| compound | symmetry | functional | ΔEf [eV per atom] |
|---|---|---|---|
| Cu2InVS4 | Ama2 | r2SCAN | -0.67 |